First-principles data

As3 Ga1 In4 P2 (#44) by r²SCAN (remark: without LO-TO splitting) -> top optical phonon 329 cm-1
Ag2 Cd1 Ge1 S4 (#82) by GGA-PBEsol (remark: without LO-TO splitting) -> top optical phonon 357 cm-1
Ge7 Si4 Sn1 (#1), (001)-plane biaxial strain: -1.6% by MACE-MPA-0 (machine-learned potential) (remark: without LO-TO splitting) -> top optical phonon 412 cm-1
Sr4 Te3 (#166), P = 2 GPa by r²SCAN (remark: without LO-TO splitting) -> top optical phonon 162 cm-1